DFT results

## NiAl (Pm-3m), under a constant hydrostatic pressure of 4 GPa, in tension along [100], other stresses relaxed, stress and strain counted from the hydrostatic state
r2SCAN meta-GGA results
remark: not checked against measurements; in r2SCAN an instability sets in before the peak
ideal tensile strength (first peak of the true stress): 49.2 GPa
engineering tensile strain at the peak stress: 62.5 %

## gas-phase reaction SnBr4 + H2S → SnBr3(SH) + HBr
ωB97M(2)//PBE0-D3(BJ) results
remark: not checked against measurements; the barrier from the reactants' complex may be much higher
activation enthalpy at 298 K (one step, from separated reactants): 93.1 kJ/mol

## wurtzite ZnO co-doped with Na (4.17% of cation sites) and Y (4.17% of cation sites), no applied stress, one SQS realization with cell contents Zn44Na2Y2O48, uniformly poled (one domain)
GGA-PBEsol results
remark: not checked against measurements
piezoelectric constant e33: 1.46 C/m²
piezoelectric constant e31: -0.64 C/m²
piezoelectric constant e15: -0.48 C/m²
piezoelectric constant e31,f of a clamped film: -1.49 C/m²

## MgO (Fm-3m), Va_Mg-B_Mg complex, most stable configuration of each charge state
r2SCAN meta-GGA results
remark: not checked against measurements
lowest principal value of the elastic dipole (positive if it expands the crystal) (charge -1, Fermi level at the valence band top): -3.4 eV
middle principal value of the elastic dipole (positive if it expands the crystal) (charge -1, Fermi level at the valence band top): 0.1 eV
highest principal value of the elastic dipole (positive if it expands the crystal) (charge -1, Fermi level at the valence band top): 7.6 eV

## reaction CpH* → (Cp)* + H* on Al-terminated γ-TiAl(110)
r²SCAN+rVV10//rev-vdW-DF2 results
remark: not checked against measurements; the slab's lower magnetic state isn't used
reaction energy (each species adsorbed separately): -0.64 eV

## AlN (P63mc), ordered alloy with beryllium at a site fraction x = 1/8 on the aluminum sublattice, wurtzite, charge-neutral Al7BeN8 supercell, space group P3m1, uniaxial tension along [0001], other stress components relaxed
GGA-PBEsol results
remark: not checked against measurements; earlier instabilities weren't tested; the crystal gives way abruptly
ideal tensile strength (first peak of the true stress): 31.9 GPa
engineering tensile strain at the peak stress: 12.5 %

## bixbyite In2O3 (Ia-3), Va_In-F_O complex, charge -1, spin 1/2, on the In site with 6 O at a mean 2.19 Å, about C1 symmetry, nucleus: In with 6 O at 2.11 to 2.27 Å, 2.27 Å from the atom with the most spin
HSE06 hybrid DFT results
remark: this charge is never the stable one; the isotropic part lacks core polarization
isotropic ¹¹⁵In hyperfine coupling a: -60.6 MHz
axial ¹¹⁵In hyperfine coupling b (A∥ = a + 2b): -2.40 MHz

## Ruddlesden-Popper-type Sr4Ti3O10, (001) film at +3% biaxial strain, space group Aea2, the ideal Ruddlesden-Popper cell's axes a ≤ b
r²SCAN+rVV10 results
remark: not checked against measurements; the Ruddlesden-Popper cell can't hold tilts that may lower it
lattice constant a: 4.010 Å
lattice constant b: 4.010 Å
lattice constant c: 27.508 Å
volume per formula unit: 221.18 Å³
mean bond angle at the anions that join octahedra: 171.3 degrees